MnPt₄Ni₅ [P4/m, tetragonal], (101) surface plane, d_slab = 9.2 Å | EV93 | workfunction: 4.20 eV
Co₂Pt, (110) slab, ~7 Å thick ({100} of the parent cubic lattice) | PBEsol | workfunction: 5.16 eV
Ti2SiAsTe2 [P-4m2], sheet, 1 layer | r²SCAN-L | workfunction: 4.71 eV
Sr₂Pd₄As₃ [I-4m2, tetragonal], (100) surface plane, d_slab = 6.4 Å | LDA | workfunction: 3.76 eV
BaPd₂SnSb [P4/nmm, tetragonal], (100) surface plane, d_slab = 9.3 Å | PBEsol | workfunction: 3.87 eV
LaPdCd [P-62m, hexagonal], (10-10) surface plane, d_slab = 6.6 Å | HSE06 | workfunction: 2.87 eV
Sc₄GaGeC₂ [P-6m2, hexagonal], (11-20) surface plane, d_slab = 6.5 Å | HISS | workfunction: 2.61 eV
Ta₃AsP₂ [P-6m2, hexagonal], (11-20) surface plane, d_slab = 9.9 Å | mBEEF | workfunction: 4.40 eV
SrScSn [P4/nmm, tetragonal], (100) surface plane, d_slab = 11.9 Å | WC | workfunction: 3.18 eV
Ta₅Pd [Cmmm, orthorhombic], (100) surface plane, d_slab = 9.2 Å | r²SCAN-L | workfunction: 4.51 eV
Ti₂Te [C2/m, monoclinic], (001) surface plane, d_slab = 9.4 Å | vdW-DF-C09 | workfunction: 3.61 eV
VPtB [Cmcm, orthorhombic], (100) surface plane, d_slab = 9.3 Å | PBEsol | workfunction: 4.89 eV
Pd6Zn2B, (111) film, about 9 Å thick (on the ordered crystal's own axes), with Pt for the outermost Pd | HSE06 (remark: doubtful) | workfunction: 5.42 eV
Mg4Cu2Zn [R-3m], (0001) surface, 21.1 Å film | r2SCAN | workfunction: 3.28 eV
Y₄ScSb₅ [I4/m, tetragonal], (100) surface plane, d_slab = 19.1 Å | PBEsol | workfunction: 4.22 eV
HfTa2Nb2 [R-3m], (0001) surface, 9.5 Å film | HSE06 | workfunction: 3.98 eV
TiPdIn [P63/mmc], (10-10) surface, 16.0 Å film | HSE06 | workfunction: 4.79 eV
Au₆Ag₅In, (001) slab, film thickness ca. 12 Å, Miller indices {110} referred to the underlying tetragonal lattice | PBEsol | workfunction: 4.69 eV
PtPd₅ [C2/m, monoclinic], (010) surface plane, d_slab = 16.5 Å | optB86b-vdW | workfunction: 5.16 eV
AuAg₈ [I4/mmm, tetragonal], (110) surface plane, d_slab = 6.1 Å | v2-sregTM | workfunction: 4.34 eV
Sr2As [I4/mmm], (100) surface, 11.9 Å film | BEEF-vdW | workfunction: 2.71 eV
MgHf₂Zr [P4mm, tetragonal], (110) surface plane, d_slab = 8.8 Å | r²SCAN+SOC | workfunction: 3.75 eV
Sc₂InN [Cmcm, orthorhombic], (001) surface plane, d_slab = 6.7 Å | HSE12 | workfunction: 3.23 eV
MgB [R-3m, rhombohedral], (11-20) surface plane, d_slab = 7.8 Å | r2SCAN | workfunction: 4.00 eV